Formula; Symmetry; Functional; Shear modulus [GPa]; Tensile modulus [GPa]; Poisson's ratio; ρ [g/cc]; Bulk modulus [GPa]; Universal anisotropy index A^U; experiment
Ni2CaSi; P63/mmc; DFT (r2SCAN); 43.3; 112; 0.29; 4.61; 83.5; 1.9; -
GaInF6; R-3; DFT (r2SCAN); 33.5; 73.2; 0.09; 4.78; 24.7; 3.9; -
ZrCdF6; Fm-3m; DFT (r2SCAN); 23.5; 63.8; 0.36; 3.48; 74.7; 8.3; -
Fe3(HPO4)4·4H2O; P21/c; r2SCAN+U; 34.4; 85.5; 0.24; 2.82; 54.3; 0.19; -
VBaO3Cl; Pnma; DFT (r2SCAN); 27.4; 70.9; 0.29; 4.41; 55.2; 1.0; -
RhPt3Te8; C2/m; r2SCAN+rVV10; 35.9; 88.6; 0.23; 9.54; 45.2; 2.2; -
CuLaP; P63/mmc; DFT (r2SCAN); 67.6; 166; 0.23; 6.45; 102; 0.04; -
La4CaS5; I4/m; r2SCAN+rVV10; 43.8; 112; 0.27; 5.06; 82.2; 1.9; -
BaHf4N6; Cmcm; DFT (r2SCAN); 110; 278; 0.26; 10.4; 192; 0.27; -
AlTa2; I41/amd; DFT (r2SCAN); 63.4; 170; 0.34; 12.6; 180; 7.7; AlTa2 (P42/mnm): density = 12.774 g/cm³ (X-ray)
GaY4Ge3; Pmm2; DFT (r2SCAN); 60.1; 145; 0.21; 5.81; 82.8; 0.45; -
Fe2YP2; I4/mmm; DFT (r2SCAN); 113; 251; 0.11; 6.27; 105; 0.37; -